First-principles data

Crystal	Case	Functional	Remark	Initial-state In 1s binding-energy shift (relative to its element's mean in the defect-free film) [eV]	Initial-state In 1s binding-energy shift (relative to the same atom without the defect) [eV]
amorphous In-Zn oxide (In:Zn = 2:1)	In atom (bonded to 5 O; 3.73 Å from the defect) at interstitial H (charge +1; as a hydroxyl; nearest metals Zn at 2.4 Å, Zn at 2.5 Å, In at 2.6 Å, Zn at 2.6 Å and Zn at 3.0 Å)	DFT-r2SCAN	not checked against measurements; a learned potential made the glass; without the cell's charged background, about 0.2 eV higher per unit of positive charge; with the core hole its sign may differ	0.54	0.12
amorphous ternary oxide containing indium and gallium in a mole ratio of 2 to 1	In atom (bonded to 5 O; to 6 O without the defect; 3.85 Å from the defect) at an O vacancy with one H 2.8 Å away (charge -1; as H on metal; the missing O was bonded to 2 In and 2 Ga; the metals nearest to the vacant site are In at 1.8 Å, Ga at 1.9 Å, In at 2.2 Å, Ga at 2.5 Å and Ga at 3.6 Å)	DFT-r2SCAN	not checked against measurements; a learned potential made the glass; metals trap two of the electrons, and in HSE06 such forms are almost never as stable as charge +1; includes a lasting rearrangement of the glass; without the cell's charged background, about 0.2 eV higher per unit of positive charge; with the core hole its sign may differ	0.28	-0.26